crystal & symmetry & system & theory & remark & result \\
\hline
amorphous SiO₂ with 4.1 F atoms/nm² & - & C atom (in C2H4O; bonded to 3 H and C) of reacted MeCHO (inserted into a surface Si-O bond), surface coverage 0.69 nm⁻² & PBEsol ΔSCF on r2SCAN+rVV10 geometries & not checked against measurements; one small patch, and a learned potential made the glass; the surface is metastable, as it has a lower form; other products may be lower & core-level C 1s binding-energy shift (relative to C bonded to 3 H and C in gaseous MeCHO) -0.89 eV \\
α-Al₂O₃ & - & C-for-O substitution paired with a C-for-O substitution, charge +2, atom: C with 1 C at 1.25 Å and 2 Al at 2.06 to 2.19 Å, part of the defect & PBEsol ΔSCF on r2SCAN geometries & such values missed their lab check; less sure, as charge may have moved towards the hole & C 1s core-level binding energy shift relative to substitutional C on the Al site in charge state +1 -5.20 eV \\
(0001) surface of β-Si₃N₄ with NH₂ and NH coverages of 6.0 and 6.0 nm⁻² & - & C atom (in C5H13O2Si; bonded to 3 H and C) of the adsorbed product of the step N-H* + Si(nPr)(OMe)3 → N-Si(nPr)(OMe)2* + MeOH, surface coverage 0.67 nm⁻² & PBEsol ΔSCF on r2SCAN+rVV10 geometries & not checked against measurements; the product may have lower forms & core-level C 1s binding-energy shift (relative to C bonded to 3 H and C in gaseous Si(nPr)(OMe)3) -1.05 eV \\
Ir(111), with a quarter layer of O in fcc hollows (2×2) & - & C atom (bonded to H, C and 2 Co, and to Ir of the surface) of intact adsorbed dicobalt hexacarbonyl tert-butylacetylene, coverage 0.98 per nm² & r2SCAN ΔSCF on r2SCAN+rVV10 geometries & not checked against measurements; at best metastable, as a reacted form is lower & core-level C 1s binding-energy shift (relative to C bonded to H, C and 2 Co in gaseous CCTBA, after adding the adsorbate-free surface's work function) -0.12 eV; initial-state part of the C 1s shift (relative to C bonded to H, C and 2 Co in gaseous CCTBA, after adding the adsorbate-free surface's work function) 1.93 eV; final-state (screening) part of the C 1s shift (relative to C bonded to H, C and 2 Co in gaseous CCTBA, after adding the adsorbate-free surface's work function) -2.05 eV \\
adsorbate-free CoSi₂(111) cut to expose an intact Si-Co-Si sandwich layer & - & C atom (bonded to O and Co) of intact adsorbed CoCp(CO)2, surface coverage 0.91 nm⁻² & PBEsol ΔSCF on r2SCAN+rVV10 geometries & not checked against measurements; partly dissociated, with a bond stretched by over 18% & XPS chemical shift of C 1s from C bonded to O and Co in gas-phase cyclopentadienylcobalt dicarbonyl, with the work function of the surface before adsorption added -1.10 eV \\
clean C54-TiSi₂(001) & - & C atom (bonded to 3 H and N; one of 2 alike) of intact adsorbed HNMe2, surface coverage 0.64 nm⁻² & r2SCAN ΔSCF on r2SCAN+rVV10 geometries & not checked against measurements; the thin slab distorts; the surface is metastable, as it has a lower form & core-level C 1s binding-energy shift (relative to C bonded to 3 H and N in gaseous HNMe2, after adding the adsorbate-free surface's work function) -1.16 eV; initial-state part of the C 1s shift (relative to C bonded to 3 H and N in gaseous HNMe2, after adding the adsorbate-free surface's work function) 1.05 eV; final-state (screening) part of the C 1s shift (relative to C bonded to 3 H and N in gaseous HNMe2, after adding the adsorbate-free surface's work function) -2.21 eV \\
bare Si(100) in the p(2×2) buckled-dimer reconstruction & - & C atom (bonded to O and Cr, and to Si of the surface) of intact adsorbed Cr(CO)6, surface coverage 0.85 nm⁻² & HSE06 ΔSCF on r2SCAN+rVV10 geometries & not checked against measurements; less sure, as electrons probably drifted into a level that the hole pulls down & C 1s binding energy shift relative to C bonded to O and Cr in gas-phase Cr(CO)₆ -3.05 eV \\
bare Cu(111) slab & - & C atom (bonded to 3 H and C; one of 2 alike) of intact adsorbed acetone, surface coverage 1.14 nm⁻² & PBEsol ΔSCF on r2SCAN+rVV10 geometries & not checked against measurements & core-level C 1s binding-energy shift (relative to C bonded to 3 H and C in gaseous acetone, after adding the adsorbate-free surface's work function) -1.10 eV \\
clean monoclinic HfO₂(1̄11) surface & - & C atom (in C9H24HfN3; bonded to 3 H and C; C-C 1.53 Å; one of 2 alike) of the adsorbed product of the step Hf(NEtMe)4 → Hf(NEtMe)3* + NEtMe*, surface coverage 0.76 nm⁻² & PBEsol ΔSCF on r2SCAN+rVV10 geometries & not checked against measurements; the product may have lower forms & C 1s photoelectron peak shift on the binding-energy scale, taking C bonded to 3 H and one C in vapor-phase TEMAH as zero 0.17 eV \\
bare Ru(0001) slab & - & C atom (bonded to 2 H and O, and to Ru of the surface) of intact adsorbed HCHO, surface coverage 0.99 nm⁻² & PBEsol ΔSCF on r2SCAN+rVV10 geometries & not checked against measurements & chemical shift of the carbon 1s binding energy relative to carbon bound to 2 H and O in HCHO vapour, after adding the work function that the surface has before adsorption -5.12 eV \\
SiO₂/4H-SiC (polar faces) & - & C atom (bonded to 1 C at 1.73 Å and 4 Si at 1.88 to 1.92 Å; 2.7 Å from the defect's centre; 1.4 Å into the 4H-SiC from the interface at the Si face (0001) of 4H-SiC) at interstitial H (charge +1; 0.6 Å into the amorphous SiO2 from the interface at the Si face (0001) of 4H-SiC) in a stack & r2SCAN ΔSCF on HSE06 geometries & atoms' shifts narrowly missed their lab check; one small model of the interface & C 1s binding energy shift with respect to the average in the interior of defect-free 4H-SiC 1.53 eV \\
bare Mo(110) slab & - & C atom (bonded to 3 H and Si; one of 3 alike) of intact adsorbed SiMe3(OEt), surface coverage 0.89 nm⁻² & r2SCAN ΔSCF on r2SCAN+rVV10 geometries & not checked against measurements; the hole is probably overscreened in this small cell; a charge-transfer final state, so the main line may lie higher & core-level C 1s binding-energy shift (relative to C bonded to 3 H and Si in gaseous SiMe3(OEt), after adding the adsorbate-free surface's work function) 0.31 eV; final-state (screening) part of the C 1s shift (relative to C bonded to 3 H and Si in gaseous SiMe3(OEt), after adding the adsorbate-free surface's work function) -1.34 eV \\
bare W(110) slab & - & C atom (bonded to H and 2 N) of intact adsorbed 1,2,4-triazole, surface coverage 0.88 nm⁻² & PBEsol ΔSCF on r2SCAN+rVV10 geometries & not checked against measurements & core-level C 1s binding-energy shift (relative to C bonded to H and 2 N in gaseous triazole, 1.32 and 1.36 Å from its heavy neighbours, after adding the adsorbate-free surface's work function) -1.39 eV \\
amorphous InGaZnO4 with 6.9 OH per nm² & - & C atom (in C2H6Al; bonded to 3 H and Al; one of 2 alike) of the adsorbed product of the step O-H* + AlMe3 → O-AlMe2* + CH4, coverage 0.86 per nm² & HSE06 ΔSCF on r2SCAN+rVV10 geometries & not checked against measurements; one small patch, and a learned potential made the glass; the surface is metastable, as it has a lower form; the product may have lower forms & C 1s core-level shift with respect to C bound to 3 H and Al in gaseous TMA -1.63 eV \\
bare RuAl(110) & - & C atom (in C8H12Pt; bonded to 3 H and C) of reacted Pt(MeCp)Me3 (split into C8H12Pt (on Al and Ru), CH3 (on Al and Ru) and H (on Ru)), coverage 1.00 per nm² & RPBE ΔSCF on r2SCAN+rVV10 geometries & not checked against measurements; other products may be lower & core-level C 1s binding-energy shift (relative to C bonded to 3 H and C in gaseous Pt(MeCp)Me3, after adding the adsorbate-free surface's work function) -1.63 eV \\
pristine TiN(100) & - & C atom (bonded to H, 2 C and Ru; one of 5 alike) of intact adsorbed (benzene)(1,3-cyclohexadiene)ruthenium, surface coverage 0.86 nm⁻² & r2SCAN ΔSCF on r2SCAN+rVV10 geometries & not checked against measurements; partly dissociated, with a bond stretched by over 18% & core-level C 1s binding-energy shift (relative to C bonded to H, 2 C and Ru in gaseous Ru(C6H6)(chd), 1.43, 1.52 and 2.16 Å from its heavy neighbours, after adding the adsorbate-free surface's work function) -1.93 eV; initial-state part of the C 1s shift (relative to C bonded to H, 2 C and Ru in gaseous Ru(C6H6)(chd), 1.43, 1.52 and 2.16 Å from its heavy neighbours, after adding the adsorbate-free surface's work function) 0.17 eV; final-state (screening) part of the C 1s shift (relative to C bonded to H, 2 C and Ru in gaseous Ru(C6H6)(chd), 1.43, 1.52 and 2.16 Å from its heavy neighbours, after adding the adsorbate-free surface's work function) -2.10 eV \\
pristine NiSi(010) in the Pnma setting with b as the smallest lattice parameter & - & C atom (in C2H5Ga; bonded to 2 H, C and Ga) of reacted GaEt3 (split into C2H5Ga (on Ni) and 2 × C2H5 (on Si)), surface coverage 0.89 nm⁻² & RPBE ΔSCF on r2SCAN+rVV10 geometries & not checked against measurements; the thin slab distorts; the surface is metastable, as it has a lower form; other products may be lower & core-level C 1s binding-energy shift (relative to C bonded to 2 H, C and Ga in gaseous GaEt3, after adding the adsorbate-free surface's work function) -0.81 eV \\
pristine MgO(100) & - & C atom (bonded to 2 H, N and C; one of 4 alike) of intact adsorbed Zr(NEtMe)4, surface coverage 0.71 nm⁻² & r2SCAN ΔSCF on r2SCAN+rVV10 geometries & not checked against measurements & core-level C 1s binding-energy shift (relative to C bonded to 2 H, N and C in gaseous Zr(NEtMe)4) -0.67 eV; initial-state part of the C 1s shift (relative to C bonded to 2 H, N and C in gaseous Zr(NEtMe)4) 0.18 eV; final-state (screening) part of the C 1s shift (relative to C bonded to 2 H, N and C in gaseous Zr(NEtMe)4) -0.85 eV \\
clean monoclinic ZrO₂(1̄11) surface & - & C atom (bonded to 3 H and N; one of 2 alike) of intact adsorbed SiMe3(NMe2), surface coverage 0.75 nm⁻² & HSE06 ΔSCF on r2SCAN+rVV10 geometries & not checked against measurements & C 1s core-level shift (CLS) from the C site with 3 H and one N as nearest neighbors in an isolated DMATMS molecule -0.46 eV \\
bare Rh(111) slab & - & C atom (bonded to 3 H and Al, and to Rh of the surface; one of 2 alike) of intact adsorbed AlHMe2, surface coverage 1.01 nm⁻² & PBEsol ΔSCF on r2SCAN+rVV10 geometries & not checked against measurements; at best metastable, as a reacted form is lower & core-level C 1s binding-energy shift (relative to C bonded to 3 H and Al in gaseous AlHMe2, after adding the adsorbate-free surface's work function) -0.77 eV \\
4H-SiC & P6₃mc, #186 & O interstitial paired with Si on the C site, 4H polytype, charge +2, on the C site with 4 Si at 1.88 to 1.90 Å, atom: C with 5 Si at 1.94 to 2.21 Å, 2.0 Å from the defect & PBEsol ΔSCF on r2SCAN geometries & such values missed their lab check & C 1s binding energy shift with respect to the corresponding site in the pristine bulk 2.04 eV; C 1s binding energy minus its site-averaged value in the defect-free lattice 2.02 eV \\
pristine AlN(101̄0) & - & C atom (in C2H6N; bonded to 3 H and N; one of 2 alike) of reacted SiH(NMe2)3 (split into C4H13N2Si (on Al and N) and C2H6N (on Al)), surface coverage 1.08 nm⁻² & PBEsol ΔSCF on r2SCAN+rVV10 geometries & not checked against measurements; other products may be lower & C 1s core-level shift relative to C bonded to 3 H and N in gas-phase SiH(NMe2)3 -1.00 eV \\